Calculated properties

[DFT (PBEsol)] zinc-blende BP in F-43m, C on B's site, neutral, 1 unpaired electron (remark: from a small supercell, whose images affect the defect strongly; sensitive to a small gap between the defect's levels): direction-independent on-site spring constant k of carbon = 17.6 eV/Å²